First-principles data

Q: What does PBE give for cubic ZrO2 (Fm-3m)?
A: The net magnetic moment μ is 0.00 μB per atom.

Task: estimate the PBE result for Eu2CuS3 (Cmcm).
Answer: net magnetic moment μ 2.17 μB per atom

Q: What does r²SCAN+rVV10 give for Hf3Te2 (I4/mmm)?
A: The net magnetic moment μ is 0.00 μB per atom.

Task: estimate the HSE06 result for Sr2SiB2O7 (P-421m).
Answer: theoretical direct band gap 7.07 eV, density ρ 4.20 g/cm³ and E_hull (compound itself excluded from the hull) 67 meV per atom